Calculated properties

- Ti3Ir2ZnGa2Al (space group Amm2): DFT-PBEsol (remark: without LO-TO splitting) highest zone-center phonon 346 cm⁻¹